Calculated properties

Within r2SCAN+rVV10, a free-standing (001) film of 12 cation layers cut from polar orthorhombic (Pca21) HfO2 (polar axis c, bare, faces named by its polarization as cut) (remark: this method missed its lab check; the film left that phase as it relaxed, and what it became depends on the search; the phase may yet survive in DFT; a lower form may have been missed) is found to have a deviation of the cation interplanar spacing d_7,8 from its bulk value (planes indexed from the surface with positive polarization charge) of 3.3 %, a deviation of the cation interplanar spacing d_8,9 from its bulk value (planes indexed from the surface with positive polarization charge) of 3.7 %, a deviation of the cation interplanar spacing d_9,10 from its bulk value (planes indexed from the surface with positive polarization charge) of 4.4 %, a deviation of the cation interplanar spacing d_10,11 from its bulk value (planes indexed from the surface with positive polarization charge) of 4.2 % and a deviation of the cation interplanar spacing d_11,12 from its bulk value (planes indexed from the surface with positive polarization charge) of 8.4 %.
Within r2SCAN+rVV10, a free-standing (011) slab of polar orthorhombic (Pca21) Hf0.5Zr0.5O2 with 8 cation layers (polar axis c, Hf and Zr in alternate planes, with 1 × (O²⁻ added on the positive face and O²⁻ taken off on the negative face) per 37 Å² cell) (remark: not checked against measurements; it may have no barrier to the lower form; only metastable) is found to have a deviation of the cation interplanar spacing d_7,8 from its bulk value (planes indexed from the surface with positive polarization charge) of -4.8 %.
a free-standing (011) slab of polar orthorhombic (Pca21) ZrO2 with 8 cation layers (polar axis c, with 1 × (3 O replaced by 2 N) on each face per 38 Å² cell) was studied in r2SCAN+rVV10 (remark: not checked against measurements; it may have no barrier to the lower form; only metastable), where its deviation of the cation interplanar spacing d_7,8 from its bulk value (planes indexed from the surface with positive polarization charge) equals -7.7 %.